First-principles data

We ran DFT (PBEsol) on Ge substituting for Si (site 3 of 3) in Ca2PtPd3Si4 (space group C222) (1 in 12) and found that its substitution energy is 0.3 eV.

When tetragonal MgSc₂Se₄ (space group P4̄2m, tetragonal) is calculated with r2SCAN meta-GGA, the compression modulus is 29 GPa.

When Ga7Al3 (space group C2/m) is calculated with DFT-LDA, the density of states within about 0.2 eV of the Fermi energy is 0.366 states/eV per atom.

We ran HSE06 hybrid DFT on a (110) film of Cs2CrF6 (about 13 Å thick, with H for the outermost F) and found that its net magnetic moment μ is 0.2 μB/atom.

We ran HSE06 hybrid DFT on a (1 1 0) slab of tetragonal Mg₄AgIn₅ (space group P4/mmm, tetragonal) (4.5 Å thin film) (remark: doubtful: it includes the strain energy of another functional's geometry) and found that its E_surf is 0.6 J/m^2.

We ran HSE06 hybrid DFT on monoclinic RhAsP (space group P2₁, monoclinic) (remark: doubtful) and found that its directional harmonic mean hole mass ⟨1/m_h*⟩⁻¹ is 0.433 mₑ.

We ran HSE06 hybrid DFT on the (100) surface of TiCu3 (space group Pmmn) (4.3 Å film) (remark: doubtful: it includes the strain energy of another functional's geometry) and found that its E_surf is 1.6 J/m^2.

We ran HSE06 hybrid DFT on a (0 0 1) slab of orthorhombic MgSc₆Ir₅ (space group Immm, orthorhombic) (13.7 Å thin film) (remark: doubtful: it includes the strain energy of another functional's geometry) and found that its E_surf is 2.0 J/m^2.

We ran HSE06 hybrid DFT on Zn at the In position (Zn_{In}) (site 3 of 3) in tetragonal ordered In₀.₇₅Ga₀.₂₅P₀.₅As₀.₅ (space group P4̄m2, tetragonal) (1 out of 12) and found that its theoretical largest E_g near the Fermi energy is 0.847 eV and its theoretical HOMO-LUMO energy gap ΔE_HL is 0.000 eV.

When Co4Ni3 (space group P63/m) is calculated with DFT (PBEsol), the net magnetic moment μ is 1.2 μB/atom.

We ran r2SCAN meta-GGA on the (100) surface of EuPtGe3 (space group I4mm) (8.9 Å film) and found that its net magnetic moment μ is 1.4 μB/atom.

We ran SG4 on Ga at the Ta position (Ga_{Ta}) in 1T-TaS₂ (space group P3̄m1, trigonal) (1 out of 9) (remark: doubtful: it includes the strain energy of another functional's geometry) and found that its substitution energy is 2.2 eV.

When a (112̄0) slab of Gadox (Gd₂O₂S) (7.6 Å thin film) is calculated with DFT (PBEsol), the conduction band minimum below the vacuum level is 2.4 eV.

We ran HSE06 hybrid DFT on the (100) surface of ZrAg2 (space group I4/mmm) (7.0 Å film) (remark: doubtful: it includes the strain energy of another functional's geometry) and found that its E_surf is 1.7 J/m^2.

We ran HISS+SOC on W2Pt4Ni3 (space group C2/m) and found that its theoretical energy band gap is 0.0 eV.

We ran PET-OMat-S (machine-learned potential) on monoclinic Mo₂AsP₂ (space group Cm, monoclinic) and found that its isotropic aggregate V_S is 3.454 km/s and its Debye temperature (elastic) is 449.7 K.

When neutral interstitial F (Fᵢ) in rhombohedral Na₃GaF₆ (space group R3̄, rhombohedral) (30-atom cell, chemical potentials of the pure elements) is calculated with r²SCAN+rVV10, the formation energy is 0.6 eV.

When a (1 0 1) slab of tetragonal Ti₄FeNi (space group P4/mmm, tetragonal) (11.3 Å thin film) is calculated with r²SCAN+rVV10, the workfunction is 3.4 eV.

We ran HSE06 hybrid DFT on Sc at the Ti position (Sc_{Ti}) in L12 TiRh₃ (1 out of 8) and found that its density of states within about 0.4 eV of the Fermi energy is 0.605 states/eV per atom.

We ran r2SCAN meta-GGA on rhombohedral Co₇Cu (space group R3̄m, rhombohedral) and found that its density of states within about 0.4 eV of the Fermi energy is 0.727 states/eV per atom, its spin polarization near the Fermi level is -64.54 % and its largest on-site spin moment is 1.931 Bohr magnetons.

We ran r2SCAN meta-GGA on monoclinic ordered Rb₀.₂Na₀.₈I (space group C2/m, monoclinic) and found that its atomic volume is 37 Å³/atom.

When a (1 0 1) slab of tetragonal SrGaAlSe₄ (space group P4/nbm, tetragonal) (4.8 Å thin film) is calculated with BEEF-vdW, the ionization potential is 5.8 eV.

We ran r²SCAN+rVV10 on the neutral S vacancy (V_{S}) (site 5 of 6) in rhombohedral Cd₂Zn₅S₆Se (space group R3m, rhombohedral) (42-atom cell, chemical potentials of the pure elements) and found that its formation energy is 3.7 eV.

When Cd substituting for Ag in NaY2AgSe4 (space group P2/m) (1 in 4) is calculated with HSE06 hybrid DFT (remark: doubtful: it includes the strain energy of another functional's geometry), the substitution energy is 0.6 eV.

We ran BEEF-vdW on a neutral Mn antisite on the Ge site (Mn_{Ge}) in tetragonal MnPt₇Ge₂Bi₂ (space group I4/mmm, tetragonal) (24-atom cell, chemical potentials of the pure elements) (remark: doubtful: it includes the strain energy of another functional's geometry) and found that its formation energy is 1.6 eV.

When Pb substituting for Sb (site 3 of 3) in La4Ni3Sb8 (space group Fmm2) (1 in 16) is calculated with rev-vdW-DF2 (remark: doubtful: it includes the strain energy of another functional's geometry), the substitution energy is 1.0 eV.

We ran r²SCAN+SOC on orthorhombic MgHg₂Te₃ (space group Cmc2₁, orthorhombic) and found that its directional harmonic mean hole mass ⟨1/m_h*⟩⁻¹ is 0.141 mₑ.

When orthorhombic TiGe (space group Cmcm, orthorhombic) is calculated with optB86b-vdW, the density of states within about 0.2 eV of the Fermi energy is 0.518 states/eV per atom and the mean carrier speed at the Fermi energy is 2.656 10⁵ m/s.

When Mg at the Au position (Mg_{Au}) in tetragonal Ra₂AuInO₄ (space group P4/mmm, tetragonal) (1 out of 4) is calculated with RS-DDH (remark: doubtful: the moment doesn't fit the electron count, so bands are partly filled on this k-mesh), the theoretical largest E_g near the Fermi energy is 1.615 eV, the theoretical HOMO-LUMO energy gap ΔE_HL is 0.000 eV, the net spin magnetization integrated over the cell is 0.750 Bohr magnetons and the largest on-site spin moment is 0.043 Bohr magnetons.

When Sb substituting for Si (site 6 of 14) in GeSi7 (space group P1) (1 in 28) is calculated with MACE-MPA-0 (machine-learned potential), the substitution energy is 0.5 eV.

When In substituting for Sn in LaIr2SnSb (space group Cmme) (1 in 6) is calculated with HSE06 hybrid DFT, the density of states within about 0.4 eV of the Fermi energy is 0.412 states/eV per atom.

We ran rev-vdW-DF2 on Y6S3Te5Se (space group Cm) and found that its directional harmonic mean hole mass ⟨1/m_h*⟩⁻¹ is 0.487 mₑ and its formation energy referenced to the R3m phases of Y₂SSe₂ and Y₂STe₂ is 11.79 meV atom⁻¹.